the gas-phase protolysis Mo(N(CH3)2)4 + HCl → Mo(N(CH3)2)3Cl + HN(CH3)2 was studied in transition-state theory with Eckart tunneling on PBE0-D3(BJ)//ωB97X-D3(BJ) (remark: the same calculation in ωB97M-V missed its lab check on rates; overstated, as the saddle lies below the reactants), where its log10 of the rate constant in cm³ molecule⁻¹ s⁻¹ (100 °C, high-pressure limit) equals -10.9, its log10 of the rate constant in cm³ molecule⁻¹ s⁻¹ (200 °C, high-pressure limit) equals -11.1, its log10 of the rate constant in cm³ molecule⁻¹ s⁻¹ (300 °C, high-pressure limit) equals -11.2 and its log10 of the rate constant in cm³ molecule⁻¹ s⁻¹ (400 °C, high-pressure limit) equals -11.2.
Pentakis(dimethylamido)tantalum adsorbed on a full inhibitor layer of acetylacetone (enol) (bound by Hacac → C5H7O2* + ½ H2; 2.7 per nm²), less one molecule per cell, on bare W(110) surface (A = 1.48 nm², P = 10 Pa) was studied in transition-state theory on optB88-vdW//r2SCAN+rVV10 (remark: not checked against measurements; with estimated vibrations), where its log10 of the equilibrium fractional coverage by the intact molecule, ignoring reactions (250 °C) equals -5.2.
Within r²SCAN, interstitial H in non-crystalline In-Zn oxide of metal ratio In:Zn = 1:5 (H bound to a pair of Zn atoms at distances of 1.67 and 1.72 Å, q = 0, no O closer to H than the one at 2.33 Å) (remark: a learned potential made the glass) is found to have a Bader charge of H of -0.23 e.
Within PBE0-D3(BJ)//ωB97X-D3(BJ), the reaction PtBr2(CO)2(g) + e⁻ → PtBr2(CO)⁻(g) + CO(g) (remark: not checked against measurements) is found to have a thermochemical threshold energy at 0 K of -1.33 eV.
GaAs (F-43m) with Se replacing 1.56% of the As atoms (3.4×10²⁰ cm⁻³) (without spin-orbit coupling, periodic arrangement of neutral dopant atoms, undoped bulk r2SCAN cell dimensions) was studied in LAK on r2SCAN geometries (remark: not checked against measurements), where its number of free electrons per dopant equals 1.
Within r²SCAN, cubic InP in F-43m (under (111)[1-10] shear, all other stress components relaxed) (remark: on a k-mesh that may miss the band edges) is found to have a computed band gap (at 0% shear strain) of 1.02 eV, a computed band gap (at 1.4% shear strain) of 0.98 eV, a computed band gap (at 3.5% shear strain) of 0.92 eV, a computed band gap (at 7% shear strain) of 0.82 eV, a computed band gap (at 10.5% shear strain) of 0.72 eV and a computed band gap (at 14% shear strain) of 0.63 eV.
Within optB88-vdW//rev-vdW-DF2, OSiO(ads) → SiO(ads) + O(ads) on the Rh(211) surface (remark: the same calculation in rev-vdW-DF2 missed its lab check) is found to have an activation barrier from the adsorbed reactant of 1.45 eV.
Within r2SCAN ΔSCF on r2SCAN+rVV10 geometries, a Si atom (bonded to 3 H, and to 2 Ni and Si of the surface) of intact adsorbed SiH3 on bare NiSi(010), in the setting Pnma, whose b is the shortest axis (coverage 0.89 per nm²) (remark: its lab check passed, but had no case like this; the thin slab distorts; the surface is metastable, as it has a lower form; at best metastable, as a reacted form is lower) is found to have a core-level Si 2p3/2 binding energy (from the Fermi level, calibrated to one measured line) of 100.14 eV, a core-level Si 2p3/2 binding-energy shift (relative to the substrate's own line) of 0.58 eV, an initial-state part of the Si 2p3/2 shift (relative to the substrate's own line) of 0.15 eV and a final-state (screening) part of the Si 2p3/2 shift (relative to the substrate's own line) of 0.43 eV.